DFT results

At the PBEsol level, a neutral vacant Ti site in Zr5TiZn4 (#123) (supercell of 40 atoms) shows an electronic DOS in a window of about ±0.4 eV centered on the Fermi energy of 0.865 states/eV per atom.
According to N12, NbPd6Cu (#123) has an electronic DOS in a window of about ±0.4 eV centered on the Fermi energy of 0.746 states/eV per atom.
According to HSE06, Ga substituting for Si (site 3 of 5) in Sn6GeSi5 (Pm) (1 in 10) has an electronic DOS in a window of about ±0.4 eV centered on the Fermi energy of 0.145 states/eV per atom.
At the LAK level, the neutral P self-interstitial in In2AlPAs2 (#164) (supercell of 24 atoms) shows an electronic DOS in a window of about ±0.4 eV centered on the Fermi energy of 0.197 states/eV per atom.
At the HISS level, a substitutional Pb impurity at the In site in Ag6InAl (#148) (site fraction 1/4) shows an electronic DOS in a window of about ±0.4 eV centered on the Fermi energy of 0.234 states/eV per atom.
At the PBEsol level, a neutral vacant N site (site 3 of 4) in HfZr6N7 (#12) (supercell of 28 atoms) shows an electronic DOS in a window of about ±0.4 eV centered on the Fermi energy of 0.324 states/eV per atom.
According to r2SCAN, Sr7Bi3O2 (#139) (remark: doubtful) has an electronic DOS in a window of about ±0.4 eV centered on the Fermi energy of 0.426 states/eV per atom.
At the r2SCAN+rVV10 level, Zr substituting for Ti in TiPdTe4 (P-3m1) (1 in 4) shows an electronic DOS in a window of about ±0.4 eV centered on the Fermi energy of 0.549 states/eV per atom.